Simulation summary

r2SCAN gives CaZnF₄ (space group I4₁/amd) a mean Bader charge (Ca) of 1.71 e, a mean Bader charge (Zn) of 1.47 e and a mean Bader charge (F) of -0.80 e.

r2SCAN gives Ba₂Pt₄Ga₃Si (space group P4̄m2) a mean Bader charge (Ba) of 1.30 e, a mean Bader charge (Pt) of -1.16 e, a mean Bader charge (Ga) of 0.51 e and a mean Bader charge (Si) of 0.53 e.

r2SCAN predicts that Ni₂CoAl (space group I4/mmm) has a mean Bader charge (Ni) of -0.79 e, a mean Bader charge (Co) of -0.42 e and a mean Bader charge (Al) of 2.00 e.

r2SCAN gives LiBi₂RuO₆ (space group P2₁/c) a mean Bader charge (Li) of 0.91 e, a mean Bader charge (Bi) of 2.01 e, a mean Bader charge (Ru) of 2.03 e and a mean Bader charge (O) of -1.16 e.